Calculated properties

Crystal & Symmetry & Theory & Result \\
\hline
MoCu$_2$B$_4$ (molybdenum copper boride) & Immm & DFT-PBEsol & formation energy from the elements 0.01 eV/atom \\
Ti3WC2N2 & R-3m & DFT-PBEsol & mean atomic volume 9.7 A^3/atom \\